Calculated properties

With WC, we obtain for a (010)-oriented surface of Ag₂HgGeSSe₃ in Cm (film 12.4 angstroms in thickness) an ionization energy of 5.58 eV.
Calculations on Ni₄Cu₄AlIn₅ in Amm2 with DFT-HSE06 yield a density of states within about 0.4 eV of the Fermi level of 0.265 states/eV per atom.
Calculations on a (010)-oriented surface of MgHgS₂ in Pmc2₁ (film 21.0 angstroms in thickness) with vdW-DF (remark: doubtful: it includes the strain energy of another functional's geometry) yield a surface energy of 0.38 J/m2.
Calculations on a nanosheet of BiInSb₂Se₆ in Cm (2-layer slab) with r²SCAN+D4 (remark: doubtful) yield an electron affinity of 4.61 eV.